Calculated properties

Formula, System, Theory, Remark, Magnitude of the vacuum-level offset between the two faces [eV]
unsupported (001) nanosheet comprising 6 cationic layers of m-HfO2 (P21/c), with 2 H2O taken up on each face per 26 Å² cell, r2SCAN on r2SCAN+rVV10 geometries, not checked against measurements; sensitive to the arrangement of H, 0.01
"slab model of the orthorhombic Pca21 ZrO2 (110) surface (free-standing, 8 cation layers)", "polar axis c, with 1 HF taken up on each face per 37 Å² cell", r2SCAN on r2SCAN+rVV10 geometries, not checked against measurements; sensitive to the arrangement of H, 0.00